Relaxed structures from a DFT study of Os on Nb's site at the 1/2⟨111⟩ screw dislocation in Nb (Im-3m)

They can include metastable forms and reference structures, such as a clean host or a free molecule. Learned potentials proposed many of the starting structures, and made any amorphous part.

The defect in the dipole's cell (Nb404Os), relaxed in PBEsol with the first 222 atoms held:
405
Lattice="20.0833 -20.8592 1.4861 20.0833 20.8592 -1.4861 0 0 8.5031" pbc="T T T"
Nb 34.175 3.365 -0.151
Nb 6.013 5.881 -0.106
Nb 15.473 -1.025 0.122
Nb 30.237 1.029 0.224
Nb 10.142 3.651 0.221
Nb 30.234 5.734 0.209
Nb 27.484 -3.616 0.392
Nb 11.457 -8.085 0.644
Nb 11.462 -3.385 0.558
Nb 32.935 1.031 0.701
Nb 8.775 1.329 0.714
Nb 36.821 3.387 0.676
Nb 4.669 3.598 0.686
Nb 26.17 -1.316 1.019
Nb 18.139 -1.093 1.017
Nb 32.847 5.721 0.962
Nb 8.76 5.883 1.038
Nb 22.065 -3.538 1.114
Nb 18.024 -5.757 1.225
Nb 31.607 -1.334 1.165
Nb 7.447 -1.036 1.178
Nb 18.022 -15.104 1.255
Nb 22.016 -12.722 1.275
Nb 18.009 -10.43 1.293
Nb 22.019 -8.134 1.258
Nb 26.105 -5.878 1.344
Nb 14.088 -3.372 1.294
Nb 28.92 3.38 1.321
Nb 26.103 -10.428 1.428
Nb 14.072 -8.076 1.438
Nb 14.071 -12.788 1.451
Nb 35.56 1.017 1.526
Nb 3.401 1.272 1.47
Nb 10.148 -5.739 1.67
Nb 30.24 -3.655 1.658
Nb 10.145 -1.034 1.655
Nb 7.389 3.617 1.793
Nb 20.811 -1.182 1.946
Nb 31.551 3.379 1.945
Nb 20.809 -19.681 2.008
Nb 31.542 8.079 2.007
Nb 20.682 -5.812 2.14
Nb 24.762 -3.595 2.12
Nb 16.736 -3.391 2.119
Nb 28.871 -1.329 2.136
Nb 12.847 -1.041 2.131
Nb 20.678 -15.047 2.173
Nb 20.67 -10.429 2.211
Nb 16.691 -12.777 2.273
Nb 24.733 -12.705 2.3
Nb 24.736 -8.151 2.282
Nb 16.692 -8.084 2.259
Nb 12.761 -5.727 2.421
Nb 38.224 1.089 2.424
Nb 6.077 1.315 2.434
Nb 12.764 -10.432 2.472
Nb 28.852 -5.884 2.488
Nb 27.535 1.036 2.581
Nb 11.511 1.324 2.578
Nb 34.175 3.365 2.683
Nb 6.013 5.881 2.729
Nb 8.831 -3.384 2.768
Nb 23.49 -1.273 2.89
Nb 19.394 -3.457 3.008
Nb 15.473 -1.025 2.956
Nb 30.234 5.734 3.043
Nb 19.392 -17.403 3.054
Nb 19.336 -8.107 3.14
Nb 23.378 -5.862 3.127
Nb 30.237 1.029 3.058
Nb 10.142 3.651 3.055
Nb 15.39 -15.137 3.239
Nb 23.371 -14.994 3.162
Nb 19.334 -12.752 3.156
Nb 23.37 -10.428 3.205
Nb 15.388 -5.726 3.211
Nb 27.484 -3.616 3.227
Nb 15.38 -10.431 3.275
Nb 27.473 -12.699 3.39
Nb 27.478 -8.159 3.373
Nb 11.462 -3.385 3.392
Nb 11.457 -8.085 3.478
Nb 32.935 1.031 3.535
Nb 8.775 1.329 3.548
Nb 36.821 3.387 3.51
Nb 4.669 3.598 3.52
Nb 32.847 5.721 3.796
Nb 22.065 -3.538 3.949
Nb 26.17 -1.316 3.853
Nb 18.139 -1.093 3.851
Nb 8.76 5.883 3.872
Nb 22.059 -17.322 4
Nb 31.607 -1.334 3.999
Nb 7.447 -1.036 4.012
Nb 18.022 -15.104 4.089
Nb 22.016 -12.722 4.109
Nb 18.009 -10.43 4.128
Nb 22.019 -8.134 4.092
Nb 18.024 -5.757 4.059
Nb 14.088 -3.372 4.128
Nb 26.105 -5.878 4.179
Nb 28.92 3.38 4.155
Nb 14.071 -12.788 4.286
Nb 26.103 -10.428 4.262
Nb 14.072 -8.076 4.272
Nb 3.401 1.272 4.305
Nb 35.56 1.017 4.36
Nb 10.148 -5.739 4.504
Nb 30.24 -3.655 4.492
Nb 10.145 -1.034 4.489
Nb 7.389 3.617 4.627
Nb 20.809 -19.681 4.843
Nb 20.811 -1.182 4.78
Nb 31.551 3.379 4.78
Nb 31.542 8.079 4.841
Nb 20.678 -15.047 5.007
Nb 20.67 -10.429 5.046
Nb 20.682 -5.812 4.975
Nb 24.762 -3.596 4.954
Nb 16.736 -3.391 4.953
Nb 28.871 -1.329 4.97
Nb 12.847 -1.041 4.966
Nb 16.691 -12.777 5.107
Nb 24.733 -12.705 5.135
Nb 24.736 -8.151 5.116
Nb 16.692 -8.084 5.093
Nb 12.764 -10.432 5.306
Nb 28.852 -5.884 5.322
Nb 12.761 -5.727 5.255
Nb 38.224 1.089 5.258
Nb 6.077 1.315 5.268
Nb 27.535 1.036 5.416
Nb 11.511 1.324 5.412
Nb 34.175 3.365 5.518
Nb 8.831 -3.384 5.602
Nb 6.013 5.881 5.563
Nb 23.49 -1.273 5.725
Nb 19.394 -3.457 5.843
Nb 15.473 -1.025 5.79
Nb 19.392 -17.404 5.888
Nb 30.237 1.029 5.892
Nb 10.142 3.651 5.89
Nb 30.234 5.734 5.878
Nb 23.371 -14.994 5.996
Nb 19.334 -12.752 5.99
Nb 23.37 -10.427 6.039
Nb 19.336 -8.107 5.975
Nb 23.378 -5.862 5.961
Nb 15.388 -5.726 6.045
Nb 15.39 -15.137 6.073
Nb 15.38 -10.431 6.11
Nb 27.484 -3.616 6.061
Nb 27.473 -12.699 6.225
Nb 27.478 -8.159 6.207
Nb 11.462 -3.385 6.226
Nb 11.457 -8.085 6.313
Nb 36.821 3.387 6.344
Nb 32.935 1.031 6.37
Nb 8.775 1.329 6.382
Nb 4.669 3.598 6.355
Nb 32.847 5.721 6.63
Nb 26.17 -1.316 6.688
Nb 18.139 -1.093 6.686
Nb 8.76 5.883 6.706
Nb 22.059 -17.322 6.834
Nb 22.065 -3.538 6.783
Nb 31.607 -1.334 6.833
Nb 7.447 -1.036 6.847
Nb 18.022 -15.104 6.923
Nb 22.016 -12.722 6.943
Nb 22.019 -8.134 6.926
Nb 18.024 -5.757 6.894
Nb 18.009 -10.43 6.962
Nb 26.105 -5.878 7.013
Nb 14.088 -3.372 6.962
Nb 28.92 3.38 6.99
Nb 14.071 -12.788 7.12
Nb 26.103 -10.428 7.097
Nb 14.072 -8.075 7.106
Nb 3.401 1.272 7.139
Nb 35.56 1.017 7.195
Nb 10.148 -5.739 7.339
Nb 30.24 -3.655 7.327
Nb 10.145 -1.034 7.324
Nb 7.389 3.617 7.461
Nb 20.811 -1.182 7.614
Nb 31.551 3.379 7.614
Nb 20.809 -19.681 7.677
Nb 31.542 8.079 7.675
Nb 20.678 -15.047 7.841
Nb 20.682 -5.812 7.809
Nb 24.762 -3.595 7.789
Nb 16.736 -3.391 7.787
Nb 28.871 -1.329 7.804
Nb 12.847 -1.041 7.8
Nb 16.691 -12.777 7.942
Nb 20.67 -10.429 7.88
Nb 16.692 -8.084 7.927
Nb 24.733 -12.705 7.969
Nb 24.736 -8.151 7.951
Nb 12.764 -10.432 8.14
Nb 12.761 -5.727 8.089
Nb 38.224 1.089 8.092
Nb 6.077 1.315 8.103
Nb 28.852 -5.884 8.157
Nb 11.511 1.324 8.247
Nb 27.535 1.036 8.25
Nb 8.831 -3.384 8.437
Nb 23.49 -1.273 8.559
Nb 19.392 -17.403 8.723
Nb 19.394 -3.457 8.677
Nb 23.371 -14.994 8.831
Nb 19.334 -12.752 8.824
Nb 19.336 -8.107 8.809
Nb 23.378 -5.862 8.795
Nb 15.39 -15.137 8.907
Nb 15.38 -10.431 8.944
Nb 23.37 -10.427 8.874
Nb 15.388 -5.726 8.88
Nb 27.478 -8.159 9.042
Nb 27.473 -12.699 9.059
Nb 22.059 -17.322 9.669
Nb 20.989 17.394 -1.175
Nb 11.53 10.426 -0.655
Nb 27.613 10.428 -0.59
Nb 23.673 8.087 -0.379
Nb 15.66 8.154 -0.402
Nb 15.663 12.692 -0.419
Nb 23.673 12.765 -0.393
Nb 19.701 5.825 -0.262
Nb 19.709 10.424 -0.284
Nb 19.705 15.025 -0.293
Nb 23.644 3.391 -0.242
Nb 15.622 3.593 -0.24
Nb 19.571 1.182 -0.067
Nb 19.574 19.672 -0.13
Nb 10.149 8.155 0.206
Nb 36.982 -1.279 0.41
Nb 4.822 -1.023 0.352
Nb 26.299 8.076 0.444
Nb 26.299 12.779 0.431
Nb 14.286 5.878 0.536
Nb 14.287 10.423 0.453
Nb 26.292 3.369 0.585
Nb 18.367 8.14 0.624
Nb 22.356 10.426 0.587
Nb 18.37 12.707 0.608
Nb 22.356 15.093 0.624
Nb 22.355 5.758 0.653
Nb 18.325 17.308 0.714
Nb 31.626 -5.891 0.842
Nb 18.319 3.543 0.765
Nb 7.531 -5.728 0.919
Nb 22.242 1.09 0.862
Nb 14.214 1.313 0.86
Nb 35.716 -3.605 1.195
Nb 3.561 -3.395 1.202
Nb 28.921 8.08 1.237
Nb 12.911 8.158 1.338
Nb 12.916 12.691 1.321
Nb 24.982 10.426 1.445
Nb 12.899 3.614 1.488
Nb 24.986 5.727 1.501
Nb 17.06 10.423 1.522
Nb 24.984 15.127 1.473
Nb 17.012 5.87 1.59
Nb 21.013 8.145 1.583
Nb 21.016 12.705 1.57
Nb 17.019 14.976 1.557
Nb 10.146 -10.432 1.684
Nb 30.237 -8.16 1.674
Nb 20.99 3.46 1.701
Nb 20.992 17.392 1.656
Nb 24.908 1.022 1.756
Nb 16.893 1.271 1.824
Nb 34.377 -5.89 1.988
Nb 6.206 -3.373 2.03
Nb 11.535 5.882 2.226
Nb 11.534 10.426 2.182
Nb 27.612 10.427 2.244
Nb 34.307 -1.323 2.279
Nb 2.158 -1.095 2.29
Nb 27.616 5.725 2.293
Nb 15.655 8.151 2.431
Nb 15.658 12.695 2.413
Nb 23.675 12.764 2.439
Nb 28.858 -10.43 2.533
Nb 23.675 8.088 2.453
Os 19.707 10.424 2.498
Nb 19.702 15.031 2.538
Nb 23.642 3.393 2.594
Nb 15.623 3.595 2.592
Nb 19.698 5.82 2.57
Nb 8.837 -8.084 2.709
Nb 19.573 19.671 2.705
Nb 19.571 1.183 2.767
Nb 32.995 -3.624 2.922
Nb 10.151 8.156 3.04
Nb 36.983 -1.279 3.244
Nb 4.822 -1.024 3.186
Nb 26.303 8.077 3.279
Nb 14.295 10.424 3.285
Nb 26.304 12.778 3.266
Nb 26.292 3.371 3.418
Nb 14.284 5.874 3.372
Nb 18.385 8.176 3.436
Nb 22.315 10.426 3.401
Nb 18.387 12.672 3.42
Nb 22.349 5.77 3.483
Nb 22.351 15.083 3.455
Nb 18.322 17.31 3.549
Nb 18.316 3.541 3.6
Nb 31.626 -5.89 3.677
Nb 22.241 1.092 3.695
Nb 14.213 1.312 3.695
Nb 7.531 -5.729 3.753
Nb 35.716 -3.606 4.027
Nb 3.559 -3.398 4.038
Nb 28.923 8.08 4.07
Nb 12.914 8.158 4.174
Nb 12.918 12.691 4.157
Nb 12.898 3.612 4.321
Nb 24.984 5.731 4.335
Nb 17.024 10.423 4.338
Nb 24.996 10.427 4.273
Nb 24.983 15.123 4.307
Nb 17.007 5.86 4.419
Nb 21.035 8.115 4.4
Nb 21.037 12.737 4.385
Nb 17.013 14.987 4.385
Nb 10.15 -10.432 4.519
Nb 30.238 -8.161 4.507
Nb 20.987 3.465 4.536
Nb 20.99 17.388 4.491
Nb 24.907 1.023 4.59
Nb 16.893 1.27 4.658
Nb 34.376 -5.886 4.823
Nb 6.205 -3.374 4.863
Nb 11.53 10.426 5.013
Nb 34.305 -1.321 5.115
Nb 2.157 -1.097 5.123
Nb 27.617 5.726 5.127
Nb 11.534 5.881 5.06
Nb 27.614 10.428 5.079
Nb 15.665 12.694 5.244
Nb 23.675 8.094 5.286
Nb 15.662 8.152 5.261
Nb 19.709 10.425 5.284
Nb 23.676 12.758 5.271
Nb 28.857 -10.43 5.367
Nb 23.644 3.391 5.427
Nb 15.621 3.592 5.428
Nb 19.696 5.825 5.403
Nb 19.7 15.025 5.37
Nb 8.839 -8.084 5.542
Nb 19.573 19.672 5.539
Nb 19.57 1.183 5.601
Nb 32.994 -3.623 5.756
Nb 10.151 8.157 5.874
Nb 4.821 -1.025 6.021
Nb 36.982 -1.277 6.078
Nb 26.305 8.073 6.11
Nb 14.281 10.423 6.126
Nb 26.305 12.782 6.097
Nb 14.281 5.876 6.202
Nb 26.292 3.37 6.252
Nb 22.358 5.754 6.325
Nb 18.369 8.142 6.292
Nb 22.356 10.425 6.257
Nb 18.372 12.706 6.276
Nb 22.36 15.098 6.297
Nb 18.319 3.54 6.432
Nb 18.325 17.311 6.381
Nb 31.625 -5.889 6.511
Nb 22.241 1.091 6.528
Nb 14.212 1.311 6.53
Nb 7.532 -5.729 6.586
Nb 35.714 -3.603 6.862
Nb 3.561 -3.395 6.871
Nb 28.923 8.08 6.907
Nb 12.912 8.156 7.009
Nb 12.916 12.693 6.991
Nb 25.002 10.427 7.102
Nb 24.987 15.126 7.143
Nb 12.899 3.613 7.157
Nb 24.989 5.728 7.171
Nb 17.004 5.855 7.249
Nb 21.036 8.114 7.235
Nb 17.026 10.423 7.173
Nb 21.039 12.736 7.22
Nb 17.011 14.992 7.215
Nb 30.238 -8.161 7.341
Nb 10.148 -10.432 7.352
Nb 24.908 1.021 7.425
Nb 20.987 3.458 7.373
Nb 16.893 1.271 7.493
Nb 34.373 -5.888 7.653
Nb 6.205 -3.373 7.697
Nb 34.305 -1.32 7.949
Nb 11.534 5.882 7.894
Nb 2.157 -1.096 7.957
Nb 27.616 5.724 7.962
Nb 28.856 -10.43 8.202
Nb 8.839 -8.084 8.379
Nb 32.994 -3.624 8.591

The defect in the perfect supercell (Nb215Os), relaxed in PBEsol with the first 36 atoms held:
216
Lattice="21.3781 0 -0.9448 12.0252 20.8283 0 0 0 8.5031" pbc="T T T"
Nb 8.017 9.257 0
Nb 12.025 11.571 0
Nb 24.05 13.886 0
Nb 20.042 16.2 0
Nb 10.689 9.257 0.945
Nb 6.681 11.571 0.945
Nb 18.706 13.886 0.945
Nb 22.714 16.2 0.945
Nb 9.353 6.943 1.89
Nb 9.353 11.571 1.89
Nb 21.378 13.886 1.89
Nb 21.378 18.514 1.89
Nb 8.017 9.257 2.834
Nb 12.025 11.571 2.834
Nb 24.05 13.886 2.834
Nb 20.042 16.2 2.834
Nb 10.689 9.257 3.779
Nb 6.681 11.571 3.779
Nb 18.706 13.886 3.779
Nb 22.714 16.2 3.779
Nb 9.353 6.943 4.724
Nb 9.353 11.571 4.724
Nb 21.378 13.886 4.724
Nb 21.378 18.514 4.724
Nb 8.017 9.257 5.669
Nb 12.025 11.571 5.669
Nb 24.05 13.886 5.669
Nb 20.042 16.2 5.669
Nb 10.689 9.257 6.614
Nb 6.681 11.571 6.614
Nb 18.706 13.886 6.614
Nb 22.714 16.2 6.614
Nb 9.353 6.943 7.558
Nb 9.353 11.571 7.558
Nb 21.378 13.886 7.558
Nb 21.378 18.514 7.558
Nb 21.353 0.044 -0.933
Nb 8.014 0.001 0
Nb 16.045 0.007 0
Nb 3.99 2.314 0
Nb 12.031 2.314 0.002
Os 20.041 2.313 -0.002
Nb 8.014 4.629 0
Nb 16.045 4.623 -0.001
Nb 24.038 4.621 -0.003
Nb 12.03 6.939 0.001
Nb 20.042 6.93 -0.002
Nb 16.037 9.253 -0.002
Nb 24.047 9.251 -0.001
Nb 20.043 11.566 0
Nb 8.018 13.889 0.001
Nb 16.033 13.885 -0.001
Nb 12.026 16.208 -0.004
Nb 28.062 16.205 0
Nb 16.026 18.518 -0.005
Nb 24.055 18.517 0
Nb 32.067 18.527 -0.001
Nb 2.661 0.006 0.943
Nb 10.693 -0.001 0.943
Nb 18.732 0.046 0.929
Nb 6.676 2.314 0.941
Nb 14.716 2.314 0.942
Nb 22.662 2.312 0.927
Nb 10.693 4.628 0.944
Nb 18.732 4.584 0.928
Nb 6.676 6.939 0.944
Nb 14.705 6.939 0.948
Nb 22.706 6.927 0.939
Nb 18.705 9.25 0.947
Nb 14.698 11.572 0.946
Nb 22.712 11.568 0.943
Nb 10.688 13.891 0.944
Nb 26.723 13.886 0.945
Nb 14.694 16.205 0.945
Nb 30.73 16.208 0.947
Nb 18.701 18.518 0.943
Nb 26.73 18.518 0.948
Nb 5.339 0.006 1.89
Nb 13.371 0.004 1.888
Nb 21.371 0.01 1.883
Nb 9.356 2.315 1.889
Nb 17.382 2.314 1.886
Nb 5.339 4.623 1.89
Nb 13.372 4.624 1.888
Nb 21.371 4.617 1.882
Nb 17.374 6.938 1.886
Nb 25.378 6.935 1.886
Nb 21.376 9.246 1.886
Nb 5.342 9.253 1.888
Nb 13.363 9.256 1.888
Nb 17.37 11.571 1.889
Nb 25.384 11.569 1.888
Nb 13.358 13.888 1.888
Nb 17.367 16.204 1.888
Nb 25.388 16.201 1.89
Nb 13.353 18.529 1.884
Nb 29.4 18.521 1.886
Nb 8.017 0.001 2.833
Nb 16.05 0.006 2.832
Nb 4.002 2.314 2.828
Nb 12.029 2.314 2.833
Nb 20.042 2.314 2.782
Nb 8.018 4.628 2.833
Nb 16.051 4.622 2.831
Nb 24.037 4.617 2.829
Nb 12.03 6.941 2.834
Nb 20.039 6.926 2.83
Nb 16.035 9.256 2.834
Nb 24.048 9.253 2.831
Nb 20.041 11.568 2.834
Nb 8.016 13.887 2.834
Nb 16.032 13.889 2.833
Nb 12.024 16.211 2.832
Nb 28.061 16.204 2.836
Nb 16.025 18.521 2.831
Nb 24.055 18.516 2.834
Nb 32.064 18.531 2.831
Nb 2.659 0.011 3.774
Nb 10.691 0 3.778
Nb 18.714 0.012 3.783
Nb 6.679 2.315 3.778
Nb 14.696 2.313 3.786
Nb 22.7 2.314 3.78
Nb 10.692 4.628 3.779
Nb 18.713 4.617 3.78
Nb 6.678 6.939 3.777
Nb 14.702 6.938 3.778
Nb 22.714 6.942 3.782
Nb 18.708 9.252 3.777
Nb 14.697 11.573 3.779
Nb 22.713 11.568 3.777
Nb 10.687 13.89 3.778
Nb 26.722 13.885 3.779
Nb 14.696 16.202 3.777
Nb 18.703 18.518 3.778
Nb 26.727 18.519 3.779
Nb 5.339 0.002 4.721
Nb 13.367 0.001 4.725
Nb 21.371 0.013 4.718
Nb 9.354 2.314 4.723
Nb 17.384 2.315 4.718
Nb 5.338 4.628 4.721
Nb 13.368 4.627 4.725
Nb 21.37 4.616 4.716
Nb 17.369 6.945 4.716
Nb 21.376 9.25 4.723
Nb 5.343 9.255 4.721
Nb 13.363 9.255 4.726
Nb 17.372 11.569 4.725
Nb 25.386 11.571 4.723
Nb 13.359 13.888 4.722
Nb 9.354 16.206 4.723
Nb 17.368 16.202 4.722
Nb 25.388 16.202 4.726
Nb 13.362 18.512 4.729
Nb 29.395 18.514 4.718
Nb 8.015 0 5.669
Nb 16.047 0.011 5.671
Nb 4.01 2.315 5.658
Nb 12.028 2.314 5.668
Nb 20.041 2.315 5.716
Nb 8.015 4.629 5.669
Nb 16.047 4.619 5.671
Nb 24.033 4.622 5.669
Nb 4.004 6.937 5.666
Nb 12.029 6.939 5.67
Nb 20.045 6.925 5.669
Nb 16.035 9.255 5.669
Nb 24.049 9.253 5.666
Nb 20.044 11.567 5.669
Nb 8.018 13.888 5.67
Nb 16.034 13.885 5.668
Nb 12.023 16.205 5.669
Nb 28.06 16.203 5.67
Nb 16.029 18.519 5.668
Nb 24.053 18.517 5.67
Nb 32.07 18.531 5.67
Nb 2.656 0.007 6.613
Nb 10.689 0 6.614
Nb 18.713 0.011 6.616
Nb 6.678 2.315 6.613
Nb 14.704 2.315 6.616
Nb 22.702 2.314 6.612
Nb 10.689 4.628 6.614
Nb 18.712 4.619 6.616
Nb 6.676 6.941 6.613
Nb 14.706 6.936 6.615
Nb 22.71 6.935 6.613
Nb 18.708 9.246 6.614
Nb 14.699 11.569 6.614
Nb 22.714 11.569 6.613
Nb 10.69 13.889 6.614
Nb 26.724 13.888 6.614
Nb 14.696 16.202 6.612
Nb 30.732 16.21 6.615
Nb 18.701 18.516 6.613
Nb 26.731 18.521 6.615
Nb 5.335 0.005 7.558
Nb 13.368 0.005 7.556
Nb 9.351 2.314 7.558
Nb 17.421 2.316 7.571
Nb 5.335 4.624 7.558
Nb 13.367 4.624 7.556
Nb 21.351 4.581 7.57
Nb 17.379 6.928 7.56
Nb 25.38 6.939 7.553
Nb 21.379 9.249 7.555
Nb 5.343 9.255 7.557
Nb 13.364 9.253 7.559
Nb 17.373 11.569 7.558
Nb 25.386 11.57 7.557
Nb 13.361 13.886 7.558
Nb 17.368 16.201 7.559
Nb 25.388 16.204 7.56
Nb 13.357 18.521 7.559
Nb 29.403 18.529 7.561
